Calculated properties

ordered Hf0.5Zr0.25Ti0.25O2 (C2/m), V_O^{0} (next to 1 Hf, 1 Ti and 1 Zr), vs. pure elements, 36 atoms/cell by HSE06 hybrid DFT (remark: doubtful: it includes the strain energy of another functional's geometry) -> defect formation energy 6.72 eV
monoclinic Lu2O3 (C2/m), neutral Li interstitial, 30-atom cell, Lu-rich by MACE-MPA-0+D3(BJ) (machine-learned potential) -> defect formation energy 0.24 eV
aluminium oxide (Al2O3) (Cm), V_O^{0} (2-fold site), in the oxygen-rich limit, using a cell of 30 atoms by GGA-PBEsol -> defect formation energy 5.58 eV
Ca2 Hg1 I4 (R-3m), Ca_I^{0} (site 1 of 2), vs. pure elements, 28 atoms/cell by HSE06 hybrid DFT (remark: doubtful: it includes the strain energy of another functional's geometry) -> defect formation energy 4.62 eV
Al2Ge2O7 (P21/m), neutral Ge vacancy (site 1 of 2), 44-atom cell, from the pure elements by HSE06 hybrid DFT (remark: doubtful) -> defect formation energy 9.09 eV
Mg5 Sc3 (Cmmm), V_Mg^{0} (site 3 of 3), in the magnesium-rich limit, using a cell of 32 atoms by PET-OMAD-S (machine-learned potential) -> defect formation energy 1.23 eV
La3 Pt7 Rh2 (C2/m), V_Rh^{0}, vs. pure elements, 36 atoms/cell by HSE06 hybrid DFT (remark: doubtful: it includes the strain energy of another functional's geometry) -> defect formation energy 0.98 eV
CaAlB3O7 (Cmme), neutral O vacancy (site 2 of 3), 48-atom cell, from the pure elements by DFT-LDA (remark: doubtful: it includes the strain energy of another functional's geometry) -> defect formation energy 7.06 eV
Y2AgAl8 (P4/mmm), neutral Al vacancy (site 1 of 3), 33-atom cell, from the pure elements by GGA-PBEsol -> defect formation energy 1.24 eV
Mg2 Sc1 Zn1 (F-43m), V_Sc^{0}, vs. pure elements, 32 atoms/cell by OFR2 (remark: doubtful) -> defect formation energy -0.35 eV
Bi1 In2 O8 Ru1 (Cmmm), Ru_In^{0}, vs. pure elements, 24 atoms/cell by r2SCAN meta-GGA (remark: doubtful: the cells may be in different spin or electronic states, so their differences needn't come from the stated change) -> defect formation energy 1.17 eV
ordered Cd0.375Hg0.5Zn0.125S (Pm), V_S^{0} (site 3 of 8), vs. pure elements, 32 atoms/cell by SOGGA (remark: doubtful: it includes the strain energy of another functional's geometry) -> defect formation energy 1.87 eV
Mg1 P2 (Pna2_1), V_Mg^{0}, in the magnesium-rich limit, using a cell of 48 atoms by HSE06 hybrid DFT (remark: doubtful: it includes the strain energy of another functional's geometry) -> defect formation energy 4.32 eV
Ag4 Au3 Sn2 (C2/m), V_Au^{0} (next to 8 Ag and 4 Sn), vs. pure elements, 36 atoms/cell by PET-OMAD-S (machine-learned potential) -> defect formation energy 0.57 eV
ordered Hg0.6Zn0.4Se0.2Te0.8 (Imm2), V_Zn^{0} (next to 4 Te), vs. pure elements, 30 atoms/cell by PET-OMat-S (machine-learned potential) -> defect formation energy 1.87 eV
Ge1 O6 Pd2, V_O^{0} (next to 2 Ge and 1 Pd) in a sheet, vs. pure elements, 27 atoms/cell by r2SCAN meta-GGA -> defect formation energy 2.48 eV
ordered Rb0.5K1.5NaAs (P3m1), H_i^{0}, vs. pure elements, 32 atoms/cell by BEEF-vdW (remark: doubtful: it includes the strain energy of another functional's geometry) -> defect formation energy 0.29 eV
CsClF6 (R-3), neutral Li interstitial, 24-atom cell, from the pure elements by r2SCAN+D3(BJ)-ATM (remark: doubtful: it includes the strain energy of another functional's geometry) -> defect formation energy -4.10 eV
Pt3Cu2Al3 (P4mm), neutral H interstitial, 32-atom cell, from the pure elements by BEEF-vdW (remark: doubtful: it includes the strain energy of another functional's geometry) -> defect formation energy 0.78 eV
Co1 Fe2 Ni5 (Pbam), Co_Ni^{0} (site 3 of 3), vs. pure elements, 32 atoms/cell by GGA-PBEsol -> defect formation energy 0.10 eV
Ca2 Hf1 P3 Pt7 (I-4m2), Hf_Ca^{0}, vs. pure elements, 26 atoms/cell by r2SCAN+SOC (remark: doubtful: it includes the strain energy of another functional's geometry) -> defect formation energy 1.56 eV
Pt4NiCu11 (Fmmm), neutral Cu vacancy (site 3 of 5), 32-atom cell, from the pure elements by HSE06 hybrid DFT (remark: doubtful: it includes the strain energy of another functional's geometry) -> defect formation energy 1.27 eV
CoPdNi2 (Cm), neutral Ni-on-Co antisite, 36-atom cell, from the pure elements by SOGGA (remark: doubtful: it includes the strain energy of another functional's geometry) -> defect formation energy 0.11 eV
CdZn3Se3Te (R3m), neutral Zn-on-Te antisite, 32-atom cell, from the pure elements by r2SCAN+D4 -> defect formation energy 3.88 eV